First-principles data

Compound & Symmetry & Case & Method & Cleavage energy E$_{cl}$ [J m⁻²] \\
\hline
tetragonal bismuth(III) oxychloride & P4/nmm, tetragonal & isolated sheet, 1 monolayer & rev-vdW-DF2 & 0.4 \\
Mo2SeS3 & Pm & sheet, 1 layer & HSE06+D3 & 0.4 \\
HfZrTiS6 & Cm & two-dimensional (2D) nanosheet, 2 layers & PET-OMat-S+D3(BJ) (machine-learned potential) & 0.4 \\
CoTeS & P3m1, trigonal & isolated sheet, 4-layer-thick film & rVV10 & 0.7 \\